Simulation summary

When hexagonal Cu2Mn3NbO8 in #186 is calculated with PBE+U, the cell volume per atom is 12 Å^3/atom.
We ran PBE on SnGe2N4 in Pm (-2.25% uniaxial strain along [100]) and found that its cell volume per atom is 14 Å^3/atom.